## c-boron nitride, interstitial Mg, charge state +2
DFT (PBEsol) results
remark: from a small supercell, whose images affect the defect strongly
Mg–B distance to the 4 nearest B neighbors: 1.81 angstrom
Mg–B bond-stretching stiffness for each of the 4 B atoms closest to Mg: 23.0 eV/Å²
Mg–N distance to the 6 nearest N neighbors: 1.88 angstrom
Mg–N bond-stretching stiffness for each of the 6 N atoms closest to Mg: 12.8 eV/Å²